DFT results

rev-vdW-DF2 gives the band of the N-N stretch of NH bonded to Hf and N (mixed with the symmetric N-C stretch of CH3 bonded to N; rock of CH3 bonded to N; one mode per cell) at the reacting site after the step O-HfCl3* + Me2NNH2 → O-HfCl2(NHNMe2)* + HCl (earlier: HfCl4 binds at O-H and loses Cl as HCl) on (101) surface of α-cristobalite SiO2 with 4.9 Q³ silanols/nm² (lateral cell size 1.6 nm²) (remark: the product may have lower forms) an average interatomic distance in the bonds that stretch of 1.422 angstrom.

harmonic transition-state theory on rev-vdW-DF2 gives the elementary step SiH3OC(CH3)(CHC(CH3)(O))(ads) → acac(ads) + SiH3(ads) on the Pt(111) surface (acac: acetylacetonate) (remark: this method missed its lab check on barriers; a lower, chelated state may have been missed; the path may rise further; it probably has a faster way to split; only an estimate, as no saddle converged; further bonds break past the saddle) a log10(k1/s⁻¹), forward step, T = 200 °C of 12.1, a log10(k1/s⁻¹), forward step, T = 300 °C of 12.2 and a log10(k1/s⁻¹), forward step, T = 400 °C of 12.2.

rev-vdW-DF2 predicts that the reaction MoH2Cp2* → MoH2(Cp)* + (Cp)* on Mo(110) (remark: this method missed its lab check; an adsorbate's ring lies on the surface, and has nearly left its metal; it probably has a faster way to split) has an energy barrier for the surface reaction from the adsorbed initial state of 0.31 eV.

r²SCAN with HSE06 band edges gives Co on Al's site in InAl3P4 (space group P-43m) (an ordered alloy, with the pure elements as reservoirs) (remark: not checked against measurements) a formation energy with the Fermi level at midgap of 1.99 eV and a ground-state defect charge for EF − EV = Eg/2 of -1 e.

ωB97M-V//ωB97X-D3(BJ) predicts that the gas-phase dissociative ionization e⁻ + SnCl(NMe2)2 → SnCl(NMe2) + NMe2⁺ (rearranged) + 2 e⁻ (remark: not checked against measurements) has a thermodynamic threshold energy at 0 K of 6.40 eV.

r²SCAN on r²SCAN+rVV10 geometries predicts that the adsorbed product of the step O-H* + WF6 → O-WF5* + HF on 4H-SiC(0001) with a monolayer of OH (one on each top Si site) (surface concentration Γ = 1.02 nm⁻²) (remark: an idealized termination; the product may have lower forms) has a ΔVL on adsorption with respect to the adsorbate-free substrate of 0.82 eV.

r²SCAN+rVV10 predicts that (Zn, Si) co-doped layered hexagonal GaN with 8.33% Zn and 8.33% Si on the cation sites, layers held flat (lattice-matched in plane to wurtzite (0001), biaxially strained by +2%, one SQS supercell (Ga40Zn4Si4N48)) has a volume per cation site of 21.69 Å3, a c/a lattice parameter ratio of 1.493 and a mean in-plane stress (tensile positive) of -8.2 GPa.

PBEsol gives the (20-23) surface of Co (space group P63/mmc) (unreconstructed, terrace ending in a close pair of planes, vicinal to (10-11), lowest-energy edge termination in PBEsol, whose least coordinated atom is Co with 7 neighbours) (remark: not checked against measurements) a work function Φ of 4.75 eV. Measurements on Co (hcp, P63/mmc) find a work function of 5 eV.

DD-PBE0 on HSE06 geometries predicts that an O_C-Mg_C pair in C (space group Fd-3m, cubic) (charge +2, spin 1, about C3v symmetry, nucleus: Mg with 1 O at 1.77 Å and 11 C at 1.87 to 2.57 Å, part of the defect, 1.87 Å from the atom with the most spin) has a ²⁵Mg nuclear quadrupole coupling constant of -5.30 MHz and a Voronoi spin population of the atom of 0.126 electrons.

r²SCAN molecular dynamics gives one impact of a neutral 50 eV Ar atom on dimerized Si(100) (2×1) with a single Br chemisorbed on every dimer atom (75° off-normal incidence, trajectory 1.18 Å from Br sitting 2.1 Å above the top and 0.66 Å from Br sitting 2.1 Å above the top, 0 K substrate, depths referenced to the uppermost host atom, positive downward, negative above it) (remark: one trajectory, not a mean) an instantaneous separation r between the projectile and its nearest neighbour at 164.8 fs of 4.13 angstrom.

r2SCAN gives an In atom (bonded to 4 O and 1 H; to 5 O without the defect; 1.89 Å from the defect) at an O vacancy holding one H (charge +1; as H on metal; the missing O was bonded to 2 In and 1 Zn; nearest metals Zn at 1.8 Å, In at 2.0 Å, In at 2.3 Å, In at 3.2 Å and Zn at 3.5 Å) in amorphous indium zinc oxide with an atomic In:Zn ratio of 1:2 (remark: such values missed their lab check, which had only other elements; a learned potential made the glass) a ¹¹⁵In C_Q of -78 MHz and a ηQ of 0.23.

r²SCAN+rVV10 on rev-vdW-DF2 geometries predicts that an ordered monolayer of the sulfonic acid C10H5F17O3S (R-SO3H → RSO3* + ½ H2, R = 1H,1H,2H,2H-perfluorodecyl) on Al(111) (clean surface) (remark: this kind of calculation missed its lab check) has a grafting density giving the lowest per-molecule energy (of 2.42, 2.9 and 3.63) of 3.63 molecules/nm².

HSE06 gives a regular Hf atom (as a self-trapping site) near the interface of amorphous HfO2 on amorphous InGaZn4O7 (within a-HfO2, 3.4 Å beyond interface 2, first shell of 6 O) (remark: one site in one model; shallow levels aren't counted) a stable charge state across the a-InGaZn4O7 band gap of 0.00 e.

r²SCAN+rVV10 predicts that the reaction Cl* + H* → HCl(g) (recombinative desorption) at two bonded surface atoms (Ga-Cl and P-H) on GaP(110) slab, otherwise clean (periodic cell with a 1.25 nm² cross section) has an out-of-plane dipole moment change per cell from the starting surface to the transition state (outward positive) of 0.10 e Å and a difference in surface-normal dipole per cell, reacted surface without any gaseous product minus the step's starting surface (positive towards the vacuum) of 0.17 e Å.

LAK on r²SCAN geometries predicts that an O atom (bonded to 3 Ga; 2.47 Å from the defect) at an O vacancy holding two H (charge +2; as one H on metal and a hydroxyl; the missing O was bonded to 2 Ga; nearest metals Ga at 1.8 Å, Ga at 2.0 Å, Ga at 2.7 Å, In at 3.3 Å and In at 3.5 Å) in amorphous indium gallium oxide with an atomic In:Ga ratio of 1:2 (remark: such values missed their lab check; a learned potential made the glass) has a ¹⁷O quadrupolar coupling constant C_Q of 3.95 MHz.

PBEsol gives the Σ5 (310)[001] symmetric tilt grain boundary of face-centred cubic iridium (44-site bicrystal supercell, smallest width 3.9 Å, 14 Å between boundaries, stretched along the boundary normal at 0 K with lateral dimensions fixed, 450 eV energy cutoff) (remark: not checked against measurements; usually a few % past an instability) an ideal tensile strength (maximum normal stress) of 38.1 GPa.